triclinic C8H6O4 in P-1, pressure: 4 GPa | rVV10 | lowest optical phonon at the zone centre (negative if imaginary) 81.66 cm⁻¹
tetragonal YAu2Al2 intermetallic in I4/mmm | PET-MAD-S 1.6 (machine-learned potential) | lowest optical phonon at the zone centre (negative if imaginary) 71.25 cm⁻¹